Calculated properties

tetragonal Co1 Mo1 Si4 in P4/mmm was studied in GGA-PBEsol, where its near-Fermi-level density of states (DOS, window half-width ≈ 0.2 eV) equals 0.361 states/eV per atom. Within vdW-DF-cx, orthorhombic ordered NbAs$_{0.5}$P$_{0.5}$ in Imm2 (remark: doubtful) is found to have a near-Fermi-level density of states (DOS, window half-width ≈ 0.2 eV) of 0.176 states/eV per atom and a mean Fermi velocity ⟨v$_F$⟩ of 3.104 10⁵ m/s.